[DFT (r2SCAN)] trigonal TiCrAs2 (P-3m1, #164): electron occupation of the 4p subshell per arsenic atom = 3.8, barycentre of the filled part of the As 4p band referenced to the Fermi energy = -3.56 eV
[hybrid DFT (HSE06)] trigonal CsRbPbF6 (P312, #149): calculated minimum vertical gap between the valence and conduction bands = 5.86 eV, calculated Eg^SOC = 5.81 eV, calculated min. direct gap (incl. SOC) = 5.84 eV
[DFT (r2SCAN)] cubic Nb2VW (Fm-3m, #225): average QTAIM atomic volume of Nb = 16.0 Å³, average QTAIM atomic volume of V = 12.5 Å³, average QTAIM atomic volume of W = 21.9 Å³
[DFT (r2SCAN)] orthorhombic Li5NIBr (Imm2, #44): Li–N nearest-neighbor distance = 1.90 Å, Li–Br nearest-neighbor distance = 2.77 Å, Li–I nearest-neighbor distance = 2.80 Å
[r²SCAN+rVV10] orthorhombic Ba4PAt3 (Cmmm, #65): unscreened free-carrier plasma energy ħω_p = 2.50 eV, minimum unscreened ħω_p over polarizations = 2.34 eV, energy of the lowest-lying plasmon = 1.54 eV, width Δ(ħω) of the transparency band above the plasmon = 0.00 eV, solar absorptivity of the opaque material = 69 %, light transmittance τv of a 10 nm layer = 81 %
[r²SCAN+U shifted to the HSE06 gap] rhombohedral Zn2FeAl3O8 (R-3m, #166): photon energy at which the direct absorption coefficient reaches 1 μm⁻¹ = 3.85 eV, calculated energy difference ΔE (absorption onset minus band gap) = 0.12 eV, photon energy at which the direct absorption coefficient reaches 10 μm⁻¹ = 4.90 eV, α at 589 nm (direct transitions only) = 0.00 per μm, η_max of an ideal 0.5 μm thick solar cell (direct transitions only) = 0.2 %
[DFT (r2SCAN)] orthorhombic Li2EuSi (Pmmn, #59): site-projected magnetic moment of Eu = 6.83 Bohr magnetons, site-projected magnetic moment of Si = -0.10 Bohr magnetons
[r²SCAN+rVV10] monoclinic C4H8Cl2CoO2 (C2/c, #15): n-type DOS effective mass = 9.0 m_0, electron effective density of states (Nc) at 300 K = 6.7e+20 cm⁻³, ΔE to next CB (same spin) = 0.04 eV, energy of the opposite-spin conduction band minimum above the CBM = 2.99 eV, effective mass of a hole (m*h) = 44 m_0, hole DOS mass mdh = 17 m_0
[r²SCAN shifted to the HSE06 gap with spin–orbit coupling] triclinic U3O8(OH)2 (P-1, #2): long-wavelength limit of the optical refractive index n∞ = 1.95, optical dielectric constant = 3.81, refractive index at 589 nm = 2.01, Δn (long-wavelength limit) = 0.087, birefringence value (Δn) at λ = 589 nm = 0.091, V-number = 23
[DFT (r2SCAN)] tetragonal Er2Mn3Si5 (P4/mnc, #128): unscreened free-carrier plasma energy ħω_p = 1.73 eV, minimum unscreened ħω_p over polarizations = 1.30 eV, energy of the lowest-lying plasmon = 18.33 eV, solar absorptivity of the opaque material = 48 %, light transmittance τv of a 10 nm layer = 23 %, spectral width of the hyperbolic regime = 0.00 eV
[r²SCAN+rVV10] trigonal CsHgRhCl6 (P312, #149): electron occupation of the 5p subshell per cesium atom = 6.0, DOS-weighted average of E − E_VBM over occupied Cs 5p states = -6.94 eV, electron occupation of the 5d subshell per mercury atom = 10, DOS-weighted average of E − E_VBM over occupied Hg 5d states = -5.45 eV, electron occupation of the 4d subshell per rhodium atom = 7.6, DOS-weighted average of E − E_VBM over occupied Rh 4d states = -1.97 eV
[DFT (r2SCAN)] orthorhombic Hf2Sn (Pnma, #62): volume-normalized absorption cross section of a small nanosphere in water (400–700 nm) = 13 μm²/μm³, volume-normalized absorption cross section of a small nanosphere in water (700–1350 nm) = 4.7 μm²/μm³
[DFT (r2SCAN)] orthorhombic ScHfRh4Si2 (Amm2, #38): principal EFG component Vzz at the Sc site = -1.89 ×10²¹ V/m², EFG asymmetry parameter η at the Sc site = 0.49, absolute value of eQV_zz/h at the scandium nucleus = 10.1 MHz, highest Sc NQR frequency = 2.10 MHz, principal EFG component Vzz at the Hf site = 10.9 ×10²¹ V/m², EFG asymmetry parameter η at the Hf site = 0.91
[DFT (r2SCAN)] monoclinic AgP2 (C2/m, #12): volume-normalized absorption cross section of a small nanosphere in water (400–700 nm) = 7.1 μm²/μm³, volume-normalized absorption cross section of a small nanosphere in water (700–1350 nm) = 0.98 μm²/μm³
[DFT (r2SCAN)] monoclinic Sc4GaSe2S (P2/m, #10) (remark: metallic, and in good metals electrons carry most of the heat): B/G = 1.63, longitudinal wave speed cL = 5.76 km/s, shear sound velocity = 3.35 km/s, average sound velocity = 3.71 km/s, Debye characteristic temperature = 407 K, minimum phonon thermal conductivity = 0.94 W/m·K
[DFT (r2SCAN)] orthorhombic YbSeO4 (Cmcm, #63): V/N = 13.9 A^3/atom